compound	case	theory	remark	initial-state energy on the reaction path, measured from the bare neutral dangling bond and isolated H2S [eV]	saddle-point energy relative to the neutral dangling bond and H2S at infinite separation [eV]
a C dangling bond (backed by three Si) near the interface of SiO2 on the polar faces of 4H-SiC	0.8 Å into the 4H-SiC from interface 2, the C face, (000-1), of 4H-SiC against SiO2, total charge 0, reaction: C• + H2S → C-SH + H	HSE06	one path at one site in one model; the bonds that change differ from those named; not checked against measurements	0.56	2.72